Calculated properties

Task: estimate the DD-RSH-CAM result for MgSiO3 post-perovskite in Cmcm.
Answer: computed largest E_g near the Fermi energy 9.235 eV and computed HOMO-LUMO gap 9.235 eV
Experimentally, MgSiO3 (enstatite, Pbca) has a band gap of 8.8 eV (300 K, normal-incidence specular reflectance).

Task: estimate the AM05 result for TiCoNi2Si2 in P21/m.
Answer: electronic density of states near the Fermi level (within about 0.4 eV) 0.670 states/eV per atom

Task: estimate the r2SCAN+SOC result for phosphorus substituting for tellurium (P_Te) in Zr₇Te in Fm3̄m (1 out of 4).
Answer: electronic density of states near the Fermi level (within about 0.4 eV) 1.121 states/eV per atom

Task: estimate the DFT (LDA) result for P substituting for Se in Mg3CdSe4 in P-43m (1 in 16) (remark: doubtful: it includes the strain energy of another functional's geometry).
Answer: energy of substitution 2.83 eV

Task: estimate the TM result for PtAu₂(101̄1) surface in P3̄m1 (film thickness 11.6 Å).
Answer: electronic density of states near the Fermi level (within about 0.2 eV) 0.467 states/eV per atom

Task: estimate the HISS result for a two-dimensional crystal of Ga₃SeS₂ in Cm (2-layer slab) (remark: doubtful).
Answer: EA 3.27 eV

Q: What does PBEsol+DMFT give for gallium substituting for thallium (Ga_Tl) in AgCuTl₂Cl₆ in I4/mmm (1 out of 8)?
A: The long-time d-shell moment in the paramagnet (maximum over sites) is 0.010 μ_B and the instantaneous d-shell moment (maximum over sites) is 0.322 μ_B.

Q: What does hybrid DFT (HSE06) give for a neutral zinc-site vacancy (V_Zn) (site 1 of 2) in CdHgZnSe₃ in P1 (calculated in a cell of 24 atoms) (remark: doubtful)?
A: The total magnetic moment per cell is 0.500 μ_B and the largest on-site spin moment is 0.170 μ_B.

Q: What does vdW-DF-cx give for a (112̄0)-oriented film of YNi₂Ga (~12 Å thick, indexed on the ordered crystal's axes, outermost Ga replaced by Sn)?
A: The work function φ is 4.42 eV.

Q: What does DFT-PBEsol give for Ga substituting for Al in Ti3Co4Al in P4/mmm (1 in 4)?
A: The electronic density of states near the Fermi level (within about 0.4 eV) is 0.872 states/eV per atom, the spin polarization near the Fermi level is 19.21 %, the total magnetic moment per cell is 9.954 μ_B and the largest on-site spin moment is 0.706 μ_B.

Task: estimate the DFT (r2SCAN) result for a neutral oxygen-site vacancy (V_O) (site 4 of 6) in Sc₃ZrO₆ in P2₁/m (calculated in a cell of 40 atoms).
Answer: electronic density of states near the Fermi level (within about 0.4 eV) 0.104 states/eV per atom

Q: What does DFT-PBEsol give for ruthenium substituting for strontium (Ru_Sr) (4-fold site) in SrHfO₃ in Cmcm (1 out of 8)?
A: The total magnetic moment per cell is 4 μ_B.

Task: estimate the DFT (LDA) result for a two-dimensional crystal of HfZrSe₂Te₂ in Pm (2-layer slab).
Answer: computed electronic band gap 0.00 eV

Task: estimate the HISS result for a (100) film of Zn2InAl2 (about 10 Å thick (on the ordered crystal's own axes)) (remark: doubtful).
Answer: electronic density of states near the Fermi level (within about 0.2 eV) 0.312 states/eV per atom

Task: estimate the HSEsol result for TiTa₂V₃C₃ in P3m1.
Answer: electronic density of states near the Fermi level (within about 0.4 eV) 0.367 states/eV per atom

Task: estimate the DFT (LDA) result for Ti₄InC₂P(112̄0) surface in P6̄m2 (film thickness 7.8 Å).
Answer: electronic density of states near the Fermi level (within about 0.2 eV) 0.591 states/eV per atom

Task: estimate the DFT-PBEsol result for Cd₃ZnSe₃Te(010) surface in Cm (film thickness 4.3 Å).
Answer: surface energy 0.25 J m-2

Task: estimate the rMGGAC result for AsTe in Fm3̄m.
Answer: electronic density of states near the Fermi level (within about 0.4 eV) 0.487 states/eV per atom

Task: estimate the hybrid DFT (HSE06) result for Al substituting for Pb in PbCdSn2Se4 in P-1 (1 in 4).
Answer: computed largest E_g near the Fermi energy 0.974 eV and computed HOMO-LUMO gap 0.000 eV

Q: What does PBEsol+DMFT give for a neutral Hf vacancy (site 1 of 3) in Hf3Ti2NbO10 in Cm (48-atom cell)?
A: The long-time d-shell moment in the paramagnet (maximum over sites) is 0.965 μ_B and the instantaneous d-shell moment (maximum over sites) is 1.522 μ_B.

Q: What does DFT (r2SCAN) give for neutral antisite arsenic on the gallium sublattice (As_Ga) in InGaAs₂ in Pmc2₁ (calculated in a cell of 32 atoms)?
A: The average nearest-neighbor outward relaxation at the defect site is 0.132 Å and the max. displacement of host atoms is 0.196 Å.

Task: estimate the HSE06+D3(BJ) result for bromine substituting for selenium (Br_Se) (site 2 of 5) in Ga₇AlTe₃Se₅ in P3m1 (1 out of 15) (remark: doubtful).
Answer: computed largest E_g near the Fermi energy 0.667 eV and total magnetic moment per cell 1 μ_B

Q: What does DFT (r2SCAN) give for RbWCl₆ in R3̄m?
A: The cell length a is 9.551 Å, the lattice parameter c is 8.605 Å, the mass density is 3.532 g cm⁻³, the mean nearest-neighbour (NN) spacing is 2.477 Å and the shortest interatomic distance d_min is 2.329 Å.

Q: What does HISS+SOC give for gallium substituting for germanium (Ga_Ge) in Y₃NiAl₃Ge₂ in P31m (1 out of 6)?
A: The electronic density of states near the Fermi level (within about 0.4 eV) is 0.346 states/eV per atom.